MgSnSb2 (space group I-42d), Cu substituting for Mg, 1 in 10 | HSE06 | computed widest gap near the Fermi level 0.871 eV | computed gap between filled and empty levels 0.000 eV
Al1 N2 Ru1 Ti4(112̄0) slab (space group #187), 5.9 Å film | PBEsol | surface energy 2.54 J/m2
Pd5 Sc1 Te1 (space group #123), point defect Br_{Te}, 1 in 4 | MS-PBEl (remark: doubtful: it includes the strain energy of another functional's geometry) | substitution energy 2.16 eV
Al4 Au1 Sc5(110) slab (space group #123), 7.1 Å film | r2SCAN | mean distance to the nearest neighbour 2.885 Å | distance between the film's outermost nuclei 5.061 Å | shortest distance between two atoms 2.756 Å